DFT results

crystal  space group  functional  bulk modulus [GPa]
tetragonal Nb4CoSi  P4/mcc  r²SCAN  200
rhombohedral GdBrF2  R-3m  r²SCAN  32
orthorhombic Pt4Ge  Cmmm  r²SCAN  221
tetragonal BeSnSb2  I-42d  r2SCAN+rVV10  54